First-principles data

We ran transition-state theory on r²SCAN+rVV10 on the reaction SiH2Cl2(g) → SiHCl2* + H* (dissociative adsorption) at the two atoms of one dimer (bare Si and bare Si) on clean Si₀.₅Ge₀.₅(001)-(2×1) (2.46 nm² simulation cell) (remark: this method missed its lab check on barriers; one random arrangement of the alloy) and found that its log10 of the rate constant of crossing the barrier in s⁻¹ (from the adsorbed state, 800 °C) is 11.0 and its log10 of the rate constant of crossing the barrier in s⁻¹ (from the adsorbed state, 1000 °C) is 11.2.